B1 ScSb
functional: r²SCAN+rVV10
shear modulus of elasticity: 42 GPa
modulus of elasticity: 106 GPa

Li5Ni3Mn2O10 (P-1, #2)
functional: r²SCAN+U
largest local moment: 2.61 μ_B
saturation magnetization: 0.00 T
energy advantage of parallel spin alignment over the best alternative arrangement: -10 meV per magnetic atom

Nb2B3 (Cmcm, #63)
functional: r²SCAN+rVV10
E_f: -0.8 eV per atom

Mn5PdS8 (C2/m, #12)
functional: HSE
calculated energy band gap: 0.0 eV

La2Al7(20-3) (C2/m, #12)
functional: r²SCAN
surface energy σ: 0.9 J/m^2

Sr2Zn3 (Cmcm, #63)
functional: r²SCAN
volume per atom: 28 A^3/atom

Bi2AsS2 (C2/m)
functional: r²SCAN
energy separation between the CBM and the opposite-spin conduction band edge: 0.00 eV
energy of the next band above the CBM at the same k-point, relative to the CBM: 0.62 eV
minimum energy spacing between the highest and second-highest valence bands near the band edge: 0.25 eV
effective hole mass mh* along the direction of smallest mass: 0.20 m₀
effective hole mass mh* along the direction of largest mass: 0.50 m₀
energy separation between the VBM and the opposite-spin valence band edge: 0.00 eV

SrAuO2 (C2/m, #12)
functional: r²SCAN
calculated direct band gap: 2.10 eV

Y2Se3 (Ia-3, #206), carriers: holes
functional: HSE06 with spin-orbit coupling where it matters, at 300 K
HSE06 density-of-states hole mass mdh: 1.38 m₀

KSmSe2 (R-3m)
functional: r²SCAN
ε∞ (r2SCAN): 5.11

BaV2O6 (C222, #21), element: O, face: (0 0 1)
functional: r²SCAN+U
energy to create one oxygen vacancy on a crystal facet: 2.76 eV

NiRh3 (I4/mmm)
functional: GGA-PBEsol
ρ: 11.91 g/cm³
E_compound − E_competing phases: 29 meV atom⁻¹
density of states at the Fermi level: 1.58 per eV per atom

Sr16Sc7TiW8O48 (P-1, #2)
functional: r²SCAN+U
shear modulus of elasticity: 74 GPa
modulus of elasticity: 193 GPa

Nb2S(001) (C2/m, #12)
functional: RPBE
energy of hydrogen adsorption with the revised Perdew–Burke–Ernzerhof (RPBE) functional: -0.12 eV
ΔE_OH* (RPBE): -0.73 eV
ΔE_H* − ΔE_OH* from RPBE: 0.61 eV

RbSc3S4 (P6_3/mmc, #194)
functional: r²SCAN
shear modulus of elasticity: 40 GPa
modulus of elasticity: 101 GPa

Hg3In2Se5S (R3, #146)
functional: r²SCAN+rVV10
Eb (hydrogenic donor): 4.3 meV
hydrogenic donor radius: 102.3 Å
static relative permittivity εr screening a point charge: 16.3

ZrSbSe (Immm, #71)
functional: r²SCAN+rVV10
E_form of the lowest-energy stoichiometric antisite pair: 3.29 eV

Ti3FeAs2 (Pmc2_1, #26)
functional: r²SCAN
bulk modulus B0: 147 GPa

Ga3SiCN3 (Pm, #6)
functional: r²SCAN+rVV10
energy of the next band above the CBM at the same k-point, relative to the CBM: 1.78 eV
minimum energy spacing between the highest and second-highest valence bands near the band edge: 0.08 eV
effective hole mass mh* along the direction of smallest mass: 0.39 m₀
effective hole mass mh* along the direction of largest mass: 2.24 m₀
energy separation between the VBM and the opposite-spin valence band edge: 0.00 eV
energy separation between the highest and second-highest valence bands at the VBM k-point: 0.16 eV

ilmenite-type MnGeO3
functional: r²SCAN+U+rVV10
ρ: 5.61 g/cm³
E_compound − E_competing phases: -17 meV atom⁻¹
experiment: MnGeO3 (orthopyroxene (enstatite type), Pbca): density = 4.777 g/cm³ (X-ray lattice constants)

TaRhGe (Pnma, #62)
functional: r²SCAN
E_f: -0.6 eV per atom

V2FeSi (Ama2), (211) surface
functional: r²SCAN
surface energy σ: 2.5 J/m^2

UCoGa5 (P4/mmm, #123)
functional: r²SCAN
largest local moment: 2.16 μ_B
saturation magnetization: 0.00 T
magnitude of the spin polarization at the Fermi level: 0.00 %
energy advantage of parallel spin alignment over the best alternative arrangement: -81 meV per magnetic atom

Sc2Sb (P4/nmm, #129)
functional: r²SCAN+rVV10
ρ: 5.09 g/cm³
E_compound − E_competing phases: -31 meV atom⁻¹
cohesive energy of the solid: 4.66 eV per atom
density of states at the Fermi level: 0.62 per eV per atom

Ba2Sr(AsO4)2(0001) (R-3m, #166)
functional: r²SCAN
E_vac − E_VBM: 4.5 eV

Co4Pd5(301) (I4/mmm, #139)
functional: RPBE
energy of hydrogen adsorption with the revised Perdew–Burke–Ernzerhof (RPBE) functional: -0.32 eV
ΔE_OH* (RPBE): -0.10 eV
ΔE_H* − ΔE_OH* from RPBE: -0.22 eV

Ti3NiAl2C (Fd-3m, #227), Be interstitial (Be_i)
functional: r²SCAN
remark: with a doubt in its output
binding energy of a single interstitial Be atom: -1.01 eV

AuSb2As (P4mm)
functional: r²SCAN
E_f: 0.0 eV per atom

Rb(O2)3 (C2/c)
functional: HSE
calculated direct band gap: 0.49 eV

Sc2AlC (P63/mmc), no spin
functional: r²SCAN
ρ: 3.04 g/cm³
cohesive energy of the solid: 5.34 eV per atom
density of states at the Fermi level: 0.432 per eV per atom

W7Mo24Ge(111) (Fm-3m, #225)
functional: r²SCAN
surface energy σ: 3.2 J/m^2

Mg2ZrO4 (C2/m, #12), S interstitial (S_i)
functional: the study of a defect (r²SCAN, against HSE06's band edges)
defect formation energy for a midgap Fermi level, minimized over the allowed atomic chemical potentials: 2.51 eV
interstitial E_f at EF = Eg/2 (elemental chemical potential): 2.51 eV